[PBEsol] Fe3InSn2 (P6/mmm), at 4 GPa: cell volume per atom = 16.7 Å^3/atom
[PET-MAD-S 1.6 (machine-learned potential)] monoclinic Pt1 S8 Sn1 Ti2 (P2/m) (remark: doubtful: it includes the strain energy of another functional's geometry): ΔEf = -0.95 eV per atom
[rev-vdW-DF2] SrMnCl4 (P2/m), spins parallel: length of lattice vector a = 5.762 angstrom, lattice parameter b = 3.970 angstrom, unit-cell parameter c = 7.001 angstrom, mass per unit volume = 2.950 g cm⁻³, avg. NN distance rNN = 2.611 angstrom
[HSE06] hexagonal Mg3 Ni2 Y1 (P6/mmm): cell volume per atom = 18.6 Å^3/atom
[r2SCAN] tetragonal Mg1 Ru2 Sc1 Zr2 (I4/mmm): mass per unit volume = 6.625 g cm⁻³, avg. NN distance rNN = 2.847 angstrom, length of lattice vector a = 4.622 angstrom, unit-cell parameter c = 21.30 angstrom
[PET-OMat-S+D3(BJ) (machine-learned potential)] rhombohedral Cd4 S6 Se1 Zn3 (R3m): cell volume per atom = 23.1 Å^3/atom
[PBEsol+SOC] trigonal Co1 Mg1 O6 Zn4 (P3): mean density of states in a window of roughly ±0.4 eV centred on EF = 0.228 states/eV per atom, largest atomic spin magnetic moment = 2.488 μB, max. abs. orbital moment on a single atom = 0.166 μB
[HSE06+D3(BJ)] orthorhombic Lu1 Se5 (Cmcm), at 4.5 GPa: calculated band gap = 0.00 eV
[PBEsol] Ba4ZnO5 (I4): conduction-band effective mass = 0.39 m₀
[PBEsol+SOC] Sc2Ni4AlSi3 (P-4m2): calculated band gap = 0.00 eV
[HSEsol] tetragonal Mg1 Rh1 Sc2 (P4/mmm), at the lattice parameters of MgSc2Co: calculated band gap = 0.00 eV
[r2SCAN] cubic CmPd3 (Pm-3m), +3% [110] uniaxial strain: mean density of states in a window of roughly ±0.4 eV centred on EF = 0.416 states/eV per atom, largest atomic spin magnetic moment = 6.761 μB, E(ε) − E(0) = 6.662 meV/atom, longitudinal stress in uniaxial tension (+) or compression (−) = 3.789 GPa
[LDA] trigonal Hf3 Se2 Te4 (P-3m1): ΔEf = -0.98 eV per atom
[HSE06] tetragonal Cu2 Hg1 S4 Si1 (I-42m): conduction-band effective mass = 0.21 m₀
[r2SCAN+D3(BJ)] triclinic C6H10N22O4 (P-1), at 3 GPa: mass per unit volume = 2.098 g cm⁻³, avg. NN distance rNN = 1.194 angstrom, shortest C–X distance (X in the first shell) = 1.299 angstrom, longest C bond length in the first coordination shell = 1.426 angstrom, volume strain εV = -13.50 %
[PBEsol] tetragonal Cr1 Ni12 Sn3 (P4/mmm): cell volume per atom = 12.0 Å^3/atom
[OFR2] trigonal Cr5 W4 (P-3m1): ΔEf = 0.08 eV per atom
[PBEsol] FeCo4In5 (P4/mmm), -0.8% uniaxial strain along [110]: ⟨ε⊥⟩ = 0.274 %
[r2SCAN] tetragonal Cs1 La1 O6 Si2 (P4/mmm): cell volume per atom = 10.8 Å^3/atom
[HSE06] Rb2Na2Pb4SbAs3 (Cm): cell volume per atom = 33.4 Å^3/atom
[r2SCAN] InSb (Pmna), +3% uniaxial strain along [001]: mean density of states in a window of roughly ±0.4 eV centred on EF = 0.522 states/eV per atom, longitudinal stress in uniaxial tension (+) or compression (−) = 2.080 GPa
[PBEsol] monoclinic Mg4 Ni1 O5 (C2/m), 120° spiral magnetic order: largest atomic spin magnetic moment = 1.524 μB, energy measured from the state obtained with initially parallel spins = 9.568 meV per Ni atom
[PBE0-1/3] orthorhombic S2 Se1 Y2 (Immm): calculated band gap = 3.98 eV
[PBEsol] rhombohedral Bi1 Fe1 O6 Sn1 Sr1 (R3) (remark: not the ground state): minimum optical phonon frequency ω_min at the Γ point (imaginary modes negative) = 99.55 1/cm
[HSE06] InB2N3 (P63/m), at 3 GPa: calculated direct band gap = 2.818 eV, reciprocal of the direction-averaged inverse hole effective mass = 1.472 m₀
[mBEEF] NiRu6Al (P4/mmm), on the lattice of NiCu6Al: calculated band gap = 0.00 eV
[HSE06] CdPb4S3Se2 (I4/mmm): cell volume per atom = 27.0 Å^3/atom
[MACE-MPA-0 (machine-learned potential)] ScHf4Fe5 (P4/mmm): minimum optical phonon frequency ω_min at the Γ point (imaginary modes negative) = 46.87 1/cm
[LDA] monoclinic Co1 In2 Si2 (C2/m), at the lattice parameters of CoAl2Si2: mean density of states in a window of roughly ±0.2 eV centred on EF = 0.337 states/eV per atom
[EAM (force field)] orthorhombic Ni7 Ti2 (Fmmm) (remark: without LO-TO splitting): highest optical phonon frequency at Γ = 419 1/cm
[vdW-DF-cx] tetragonal Ag3 Bi1 Se4 (I-42m), (001) plane strained biaxially by +2.4%, remaining dimensions unchanged: mean density of states in a window of roughly ±0.2 eV centred on EF = 0.735 states/eV per atom, E(ε) − E(0) = 11.25 meV/atom, average in-plane stress (σxx + σyy)/2 (tensile > 0) = 2.476 GPa
[r2SCAN+SOC] hexagonal Ge1 Hf3 Ru3 Si2 (P-62m) (remark: doubtful: it includes the strain energy of another functional's geometry): ΔEf = -0.89 eV per atom